Formula, Symmetry, Case, Theory, Remark, Result
FeNi8, I4/mmm, dilute Cu solute, r2SCAN, it replaces Ni; with a chemical potential of 0.0 eV for the replaced atom, solution energy relative to the elemental solute 0.28 eV
2H-Se2W, -, Mo–O defect pair (Mo_W–O_Se), HSE06, -, total magnetic moment in charge state 0 0 μB
MnGeSe4, P2/m, -, r²SCAN+rVV10, -, formation energy -0.43 eV/atom
tolovkite (IrSSb), -, "(110) facet, outermost layer S, subsurface Ir", r2SCAN, -, theoretical Eg(surface) 0.00 eV
In4Li5, "P-3m1, no. 164", "(0001) facet, outermost layer a half layer of Li, subsurface Li and In", r2SCAN, -, mean in-plane tensile surface stress 0.5 N/m
α-B3NdO6, -, native B interstitial, HSE06, further charges may be stable; 4f levels left out, (+3/+1) thermodynamic transition level below the conduction band edge 4.47 eV; (+1/-1) thermodynamic transition level below the conduction band edge 3.05 eV; (-1/-2) thermodynamic transition level below the conduction band edge 1.25 eV; (-2/-3) thermodynamic transition level below the conduction band edge 1.16 eV
Cl10CoW2, "Cc, no. 9", -, r²SCAN+U+rVV10, -, theoretical direct band gap 0.58 eV; theoretical energy gap including spin-orbit interaction 0.48 eV
cotunnite HfO2, "Pnma, no. 62", "C replacing O, 4c lattice site at (0.48, 0.25, 0.84) in reduced coordinates", DD-RSH-CAM, further charges may be stable, (+4/+2) thermodynamic transition level above the valence band edge 2.58 eV; (+4/+2) thermodynamic transition level below the conduction band edge 3.08 eV; (+2/0) thermodynamic transition level above the valence band edge 3.55 eV; (+2/0) thermodynamic transition level below the conduction band edge 2.11 eV; (0/-1) thermodynamic transition level above the valence band edge 3.58 eV; (0/-1) thermodynamic transition level below the conduction band edge 2.09 eV